Simulation summary

| formula | symmetry | system | functional | remark | formation energy relative to that of Ge's most stable site (extreme Ti-rich limit, where a native defect costs no energy) [eV] | formation energy relative to that of Ge's most stable site (extreme Si-rich limit, where a native defect costs no energy) [eV] | formation energy relative to that of Ge's most stable site (chemical potentials midway between their two extremes) [eV] |
|---|---|---|---|---|---|---|---|
| titanium disilicide | Fddd, No. 70 | Ge_{Si} defect, a < b < c | PBEsol | not checked against measurements | 0.00 | 0.03 | 0.00 |